With HSE06, we obtain for Ge on Al's site next to a vacancy of N in wurtzite AlN (P63mc) (charge +1, spin 1/2, about Cs symmetry, nucleus: Al with 3 N at 1.86 to 1.87 Å, 3.14 Å from the atom with the most spin) (remark: the isotropic part lacks core polarization) a ²⁷Al isotropic hyperfine coupling constant of 69.4 MHz and a ²⁷Al anisotropic hyperfine constant b (A∥ = a + 2b) of 8.69 MHz.